According to rSCAN, MnO2 (Pa-3) (no spin) (remark: doubtful: it includes the strain energy of another functional's geometry) has an energy relative to the ferromagnetic start of 1486 meV per Mn atom.
At the DFT (r2SCAN) level, MnPBr (Pca21) (spins alternating (001) planes) (remark: doubtful: it includes the strain energy of another functional's geometry) shows an energy relative to the ferromagnetic start of -45.06 meV per Mn atom.
At the DFT (PBE) level, ScMn6Sn6 (P6/mmm) (spins alternating (0001) planes) (remark: doubtful: it includes the strain energy of another functional's geometry) shows an energy relative to the ferromagnetic start of 48.78 meV per Mn atom.
At the DFT (PBEsol) level, α-manganese sulfate (no spin) shows an energy relative to the ferromagnetic start of 2193 meV per Mn atom.
According to DFT (r2SCAN), Mn3InC (Pm-3m) (no spin) (remark: doubtful: it includes the strain energy of another functional's geometry) has an energy relative to the ferromagnetic start of 648.5 meV per Mn atom.
At the DFT (PBE) level, manganese tungstate (MnWO4) (Cmmm) (no spin) (remark: doubtful: it includes the strain energy of another functional's geometry) shows an energy relative to the ferromagnetic start of 884.5 meV per Mn atom.
At the DFT (PBE) level, TaMnB4 (P63mc) (spins alternating (0001) planes) (remark: doubtful: it includes the strain energy of another functional's geometry) shows an energy relative to the ferromagnetic start of 14.06 meV per Mn atom.
According to r2SCAN+D3(BJ), MnC2O6 (P21/c) (no spin) has an energy relative to the ferromagnetic start of 2482 meV per Mn atom.
At the revPBE level, manganese tetraboride (MnB4) (Pnnm) (no spin) (remark: doubtful: it includes the strain energy of another functional's geometry) shows an energy relative to the ferromagnetic start of 50.36 meV per Mn atom.
At the DFT (PBEsol) level, MnPtGe (P63/mmc) (no spin) (remark: doubtful: it includes the strain energy of another functional's geometry) shows an energy relative to the ferromagnetic start of 798.2 meV per Mn atom.
According to DFT (PBEsol), MnSnSe3 (R3) (spins alternating (0001) planes) (remark: doubtful: it includes the strain energy of another functional's geometry) has an energy relative to the ferromagnetic start of 55.90 meV per Mn atom.
According to LAK, 2H-barium manganite (P63/mmc) (spins alternating (0001) planes) (remark: doubtful: it includes the strain energy of another functional's geometry) has an energy relative to the ferromagnetic start of -115.0 meV per Mn atom.
At the DFT (r2SCAN) level, Mn2GaAl (Pmmm) (spins alternating (100) planes) (remark: doubtful: it includes the strain energy of another functional's geometry) shows an energy relative to the ferromagnetic start of 177.8 meV per Mn atom.
At the PW91 level, D023 MnPd3 (no spin) (remark: doubtful: it includes the strain energy of another functional's geometry) shows an energy relative to the ferromagnetic start of 1618 meV per Mn atom.
According to PBE+U, MnP2O7 (P63/m) (no spin) (remark: doubtful: it includes the strain energy of another functional's geometry) has an energy relative to the ferromagnetic start of 2964 meV per Mn atom.
At the rSCAN level, Mn3AlC (Pm-3m) (no spin) (remark: doubtful: it includes the strain energy of another functional's geometry) shows an energy relative to the ferromagnetic start of 396.7 meV per Mn atom.
At the r2SCAN+rVV10 level, manganese disulfide (MnS2) (Fd-3m) (no spin) (remark: doubtful: it includes the strain energy of another functional's geometry) shows an energy relative to the ferromagnetic start of 1687 meV per Mn atom.
At the RPBE+U level, Mn2PCl (P3m1) (spins alternating (11-20) planes) (remark: doubtful: it includes the strain energy of another functional's geometry) shows an energy relative to the ferromagnetic start of 421.6 meV per Mn atom.